First-principles data

Within optPBE-vdW, HfCo2Cu (P4/mmm) is found to have an E_form of -0.23 eV/atom.